Q: What does r2SCAN meta-GGA give for Sc2Zr3Ti3P4 (Pmm2) (1 + 1 superlattice)?
A: The mean nearest-neighbour (NN) distance of zirconium for a coordination number of 5 is 2.695 Å.